Computed values

Task: estimate the PBEsol on HSE06 geometries result for the complex formed by a Ti substitutional on Si and a H interstitial defect (Ti$_{\mathrm{Si}}$–H$_{\mathrm{i}}$) in 4H-carborundum (4H polytype, charge 0, spin 1/2, on the quasi-cubic site of Si, about Cs symmetry, nucleus: H with 1 C at 1.12 Å and 1 Ti at 1.78 Å, part of the defect, 1.78 Å from the atom with the most spin) (remark: this charge is never the stable one).
Answer: ¹H isotropic hyperfine coupling constant 11.7 MHz, T(¹H) (A∥ = A$_{iso}$ + 2T) 12.6 MHz and ∫(ρ↑ − ρ↓) dV over the atom's Voronoi cell 0.053 electrons

Task: estimate the r²SCAN+rVV10 result for a shorted capacitor of wurtzite Al0.67Sc0.33N (0001) between Ti-ended TiN(111) electrodes (8 cation planes thick, ordered alloy with zigzag chains of the rarer cation, rock-salt TiN strained to fit the film, single domain, with Y in place of all the outermost cations at its top interface, polarized away from the top interface) (remark: not checked against measurements; the electrode is strained by up to 5.6%; carriers spilled into the film in r2SCAN+rVV10, so barriers and fields reflect a pinned band edge, not the interface).
Answer: out-of-plane internal field E$_{int}$ in the film (positive if parallel to the polarization) 15.1 MV/cm

Q: What does r²SCAN ΔSCF on r²SCAN+rVV10 geometries give for an O atom (bonded to C; one of 2 alike) of intact adsorbed Mo(CO)6 on bare Ta(110) surface (surface concentration Γ = 0.81 nm⁻²) (remark: not checked against measurements)?
A: The initial-state part of the O 1s shift (relative to O bonded to C in gaseous hexacarbonylmolybdenum, after adding the adsorbate-free surface's work function) is -0.38 eV.

Task: estimate the hybrid DFT (HSE06) result for oxygen vacancy (V_O) in amorphous indium gallium oxide with In:Ga = 1:5 (averaged over 16 O sites, each coordinated by 3 Ga) (remark: a learned potential made the glass; not checked against measurements; the RPA puts such levels lower in energy).
Answer: depth of the ε(+2/0) transition level below the CBM, after any downhill hop at each charge -0.08 eV and ε(+2/0) below the CBM, with both charge states at the same site 0.23 eV

Q: What does hybrid DFT (HSE06) give for H on As's site in Al8SbAs7 (F-43m) (an ordered alloy, on the 24g site with 4 Al neighbours at a mean 2.47 Å)?
A: The trap level E$_{t}$ − E$_{v}$ (2+/0) is 0.62 eV and the trap depth E$_{c}$ − E$_{t}$ (2+/0) is 1.05 eV.

Task: estimate the DD-PBE0 on HSE06 geometries result for an Ag substitutional on Ga (Ag$_{\mathrm{Ga}}$) in alpha-gallium mononitride (charge 0, spin 1, about Cs symmetry, nucleus: Ga with 4 N at 1.92 to 1.96 Å, 3.86 Å from the atom with the most spin, mean of 2 alike).
Answer: ⁶⁹Ga quadrupole coupling constant 5.60 MHz and ∫(ρ↑ − ρ↓) dV over the atom's Voronoi cell 0.003 electrons

Task: estimate the HSE06 on r²SCAN geometries result for an O atom (bonded to 1 Ga and 3 Zn at 1.88 to 2.11 Å) (the lower in coupling of 2 such) in non-crystalline Ga-Zn oxide of metal composition Ga:Zn = 1:1 (defect-free, melt-quenched sample 4) (remark: such values missed their lab check; a learned potential made the glass).
Answer: ¹⁷O quadrupole coupling constant (C_Q) -2.64 MHz

Q: What does TASK on r²SCAN+rVV10 geometries give for a short-circuited RuO$_{2}$(100)/ZrO$_{2}$(001)/RuO$_{2}$(100) capacitor with O-terminated electrodes and monoclinic P21/c ZrO$_{2}$ (8 cation planes thick, clamped to the polar phase's lattice, twofold axis a along the polar phase's long axis, rutile RuO2 strained to fit the film, abrupt single-domain model) (remark: not checked against measurements; an electrode reconstructed)?
A: The through-thickness electric field in the film (absolute value) is 0.0 MV/cm.

Task: estimate the RPBE//rev-vdW-DF2 result for HCOOH* dissociation to CHOH* + O* on CH$_{2}$CHCHCH$_{2}$/Mo(110) with 1.8 CH$_{2}$CHCHCH$_{2}$ species/nm² (A = 1.12 nm²) (remark: not checked against measurements; the layer has a lower arrangement that the search missed).
Answer: surface reaction energy ΔE, each adsorbate in its own cell -1.29 eV

Task: estimate the r²SCAN+rVV10 on rev-vdW-DF2 geometries result for an ordered monolayer of the sulfonic acid C6H6O3S (R-SO3H → RSO3* + ½ H2, R = phenyl) on clean rhodium (111) surface (remark: this kind of calculation missed its lab check).
Answer: packing density with the lowest energy per molecule among 3.22, 4.02 and 4.6 4.02 molecules/nm²

Q: What does PBE0-D3(BJ)/SMD//B3LYP-D4 give for aqueous-phase acidic hydrolysis of the silicon–nitrogen bond by H$_{3}$O⁺ in silicon nitride modeled as the Si(NHSiH$_{3}$)(OH)$_{2}$-NHSiH$_{3}$ cluster (3 added explicit waters, c(etchant) = 1 mol/L, along the associative path) (remark: this method missed its lab check; in ωB97M-V/SMD it lies below a neighboring minimum, so is no barrier from that side)?
A: The Gibbs free energy of the second transition state (H transfer) relative to the separated reactants at 25 °C is 28.4 kJ/mol.

Q: What does hybrid DFT (HSE06) give for the complex formed by an Al substitutional on La and a H interstitial defect (Al$_{\mathrm{La}}$–H$_{\mathrm{i}}$) in A-lanthanum sesquioxide (defect charge 0, electron spin 1/2, point symmetry ~C1) (remark: this charge is never the stable one; the cell is far too small for this state)?
A: The sum of Al atomic spin populations is 0.00 electrons, the sum of H atomic spin populations is 0.00 electrons, the sum of La atomic spin populations is 0.55 electrons and the sum of O atomic spin populations is 0.45 electrons.

Q: What does RPBE ΔSCF on r²SCAN+rVV10 geometries give for a surface Co atom (bonded to H and 9 Co; level with the adsorbate-free surface's top heavy atom; one of 4 alike) beside the adsorbed product of the step SiH3* → SiH2* + H* (earlier: SiH4 dissociates at its bond to H) on bare Co(0001) (coverage 1.19 per nm²) (remark: its lab check passed, but had no case like this; the product may have lower forms; about the mean of a spin-split line)?
A: The ΔBE(Co 2p3/2) vs. the substrate peak is -0.13 eV.

Q: What does ωB97M-V//r²SCAN+rVV10 give for the reaction O-Mn(C5H5)* + H2O + H2O → O-Mn(OH)* + CpH + H2O (co-reactant's ligand exchange; following O-H* + MnCp2 → O-Mn(C5H5)* + CpH; the grafted Mn is bonded to one O and one OH of the surface) on silanol-terminated SiO$_{2}$(101) in the α-cristobalite structure, α$_{OH}$ = 4.9 OH/nm² (single silanols only) (surface supercell of 1.63 nm²) (remark: not checked against measurements; a second program differs on some of this step's energies; the reference surface isn't in its lowest form; the reference surface relaxed to a lower form)?
A: The ΔE$_{rxn}$ from the separated reactants to the separated products is 0.20 eV, the E$_{rxn}$ with the gaseous product still adsorbed, relative to the separated reactants is -0.95 eV and the E$_{des}$ (both gaseous products together) is 1.15 eV.

Task: estimate the DFT-PBEsol result for silicon diffusion along the CSL heterointerface of Rh(111) and O-terminated low-quartz SiO$_{2}$(0001) (13:4 coincidence cell, rotation angle 13.9°, SiO$_{2}$ strained by -1.5% and -1.5%) (remark: the same calculation in r2SCAN missed its lab check; an idealized interface; metastable, as the host can rebuild around the defect).
Answer: excess energy of interstitial or interstitialcy Si over the most favorable Si state there 1.60 eV

Task: estimate the DFT-PBEsol result for Nb_3/TiO$_{2}$(110) (rutile, clean surface) (most stable cluster geometry obtained, surface reaction not included) (remark: the same calculation in r2SCAN+rVV10 missed its lab check; rests on an intact structure that is metastable against reacting with the surface; depends on the slab's thickness).
Answer: formation energy per metal atom (reference: bulk metal) 1.72 eV